With transition-state theory on HSE06-D3(BJ)//r2SCAN+rVV10, we obtain for MoO2Cl2 adsorbed on a full inhibitor layer of butanethiol (bound by BuSH + F* → C4H9S* + HF; 4.2 per nm²), less one molecule per cell, on a-HfO₂ surface covered with fluorine at 6.7 atoms/nm² (at a gas pressure of 10 Pa, in a 1.19 nm² simulation cell) (remark: not checked against measurements; one patch of a glass that a learned potential made; the slab has a lower form; with estimated vibrations) a log10 of the equilibrium fractional coverage by the intact molecule at 400 °C, ignoring reactions of -6.1.
Calculations on the reaction Cu(dmap)2 → C10H23CuN2O2* + H* (by C-H scission, with the H going to the surface's N; Cu(dmap)2 = bis(1-dimethylamino-2-propoxo)copper) on clean (100) surface of TiN (1.78 nm² periodic slab model) with r2SCAN+rVV10 yield a product-state length of the newly formed H–N bond of 1.04 Å.
With r2SCAN+rVV10, we obtain for the reaction C7H18NSi* + H2O → SiMe3(NEt2) + OH* at a full inhibitor layer of (diethylamino)trimethylsilane (bound by SiMe3(NEt2) → SiC7H18N* + ½ H2; 1.9 per nm²) on Ru (0001), bare (1.57 nm² periodic slab model) a transition-state Bader charge of the reacting C atom of -1.18 e, a transition-state Bader charge of the reacting N atom of -1.42 e, a transition-state Bader charge of the reacting O atom of -1.15 e and a transition-state Bader charge of the reacting H atom of 0.47 e.
With HSE06-D3(BJ)//r2SCAN+rVV10, we obtain for the reaction O-[C3H9Si]* + SiH2I2 → O-SiH2I* + [C3H9Si]I at a full inhibitor layer of (dimethylamino)trimethylsilane (bound by SiMe3(NMe2) + H* → SiC3H9* + C2H7N; 2.8 per nm²), less one molecule per cell, on a-SiO₂ with an OH site density of 4.1 sites/nm² (1.45 nm² periodic slab model) (remark: not checked against measurements; one patch of a glass that a learned potential made; the slab has a lower form) an energy of the transition state with respect to the separated reactants of 1.72 eV, a reaction barrier from the adsorbed state of 2.42 eV, a ΔE_rxn (separated reactants → adsorbed products) of -0.34 eV and an E(separated products) − E(separated reactants) of 0.02 eV.
With transition-state theory on optB88-vdW//r2SCAN+rVV10, we obtain for the reaction RuO4 → RuO3* + O* at a full inhibitor layer of 1-octanethiol (bound by OctSH → C8H17S* + ½ H2; 6.1 per nm²), less one molecule per cell, on Cu (111), bare (at a gas pressure of 10 Pa, in a 1.48 nm² simulation cell) (remark: not checked against measurements; an unconfirmed saddle; its electronic state is in doubt; the product can fall back, so it assumes a further step that takes 1 s; with estimated vibrations) a log10(net TOF / s⁻¹) at 150 °C, without competing reactions of -7.6, a log10(net TOF / s⁻¹) at 250 °C, without competing reactions of -6.0 and a log10(net TOF / s⁻¹) at 350 °C, without competing reactions of -4.9.
With transition-state theory on optB88-vdW//r2SCAN+rVV10, we obtain for the reaction HfCp2Cl2 → C10H9Cl2Hf* + H* (by C-H scission; HfCp2Cl2 = dichlorobis(cyclopentadienyl)hafnium) at a full inhibitor layer of butanethiol (bound by BuSH → C4H9S* + ½ H2; 6.1 per nm²), less one molecule per cell, on W (110), bare (at a gas pressure of 10 Pa, in a 1.48 nm² simulation cell) (remark: not checked against measurements; the inhibitors move aside, over an unknown barrier; the reference layer relaxed to a lower form; with estimated vibrations) an Arrhenius activation energy referenced to the adsorbed state at 250 °C of 2.70 eV, a log10[k(250 °C)/s⁻¹] for the adsorbed precursor state reacting of -14.0, a decadic logarithm of the reverse reaction rate constant, k in s⁻¹, at 250 °C of 6.9 and a log10 of the reactive sticking coefficient at 250 °C of -24.7.